Calculated properties

Compound; System; Method; Remark; E_B(Ga 2p3/2) (adsorbate-free surface E_vac = 0, calibrated to one experimental line) [eV]
InGaZnO4 (amorphous, 6.9 surface OH per nm²); "surface Ga atom (bonded to 4 O, and to N of the adsorbate; 1.0 Å below the adsorbate-free surface's top heavy atom) beside the adsorbed product of the step O-Zr(NMe2)3* + H2O → O-Zr(NMe2)2(OH)* + HNMe2 (earlier: Zr(NMe2)4 binds at O-H and loses NMe2 as HNMe2), coverage 0.86 per nm²"; PBEsol ΔSCF on r²SCAN+rVV10 geometries; "its lab check passed, but had no case like this; one small patch, and a learned potential made the glass; the surface is metastable, as it has a lower form; its calibration, in a metal, may not carry over; the product may have lower forms"; 1121.57
clean (010) surface of β-Ga2O3; "surface Ga atom (bonded to 3 O, and to Zn of the adsorbate; 0.1 Å below the adsorbate-free surface's top heavy atom) beside reacted ZnEt2 (split into C2H5Zn (on Ga and O) and C2H5 (on Ga)), coverage 0.73 per nm²"; HSE06 ΔSCF on r²SCAN+rVV10 geometries; "its lab check passed, but had no case like this; the surface is metastable, as it has a lower form; its calibration, in a metal, may not carry over; other products may be lower"; 1123.37
clean (10-10)-oriented GaN surface; "surface Ga atom (bonded to 3 N, and to N of the adsorbate; 0.1 Å below the adsorbate-free surface's top heavy atom) beside intact adsorbed HNMe2, coverage 1.01 per nm²"; r²SCAN ΔSCF on r²SCAN+rVV10 geometries; "its lab check passed, but had no case like this; its calibration, in a metal, may not carry over"; 1121.79
amorphous Si3N4 with 4.3 F and 4.3 NH per nm²; Ga atom (bonded to 3 C, and to N of the surface) of intact adsorbed GaMe3, coverage 0.86 per nm²; r²SCAN ΔSCF on r²SCAN+rVV10 geometries; "its lab check passed, but had no case like this; one small patch, and a learned potential made the glass; the surface is metastable, as it has a lower form; its calibration, in a metal, may not carry over"; 1120.94
clean (111)-oriented Cu2O surface; "Ga atom (in C4H10Ga; bonded to 2 C, and to 2 O of the surface) of reacted GaEt3 (split into C4H10Ga (on O) and C2H5CuO (with CuO from the slab, with no bond to the surface)), coverage 0.81 per nm²"; PBEsol ΔSCF on r²SCAN+rVV10 geometries; "its lab check passed, but had no case like this; another termination may be more stable; the surface is metastable, as it has a lower form; includes a rearrangement of the slab; its calibration, in a metal, may not carry over; other products may be lower"; 1121.76